DFT results

[LDA on r2SCAN+rVV10 geometries] vacuum-separated HfO2 (-111) slab containing 6 cation layers and constructed from the monoclinic structure (space group P21/c), bare, doped with 1 Nb for Hf and 1 N for O per 44 Å² cell, dopants in the outermost cation layer (remark: the same calculation in r2SCAN+rVV10 missed its lab check): segregation energy from the film's middle (negative if favorable) = -0.491 eV per Nb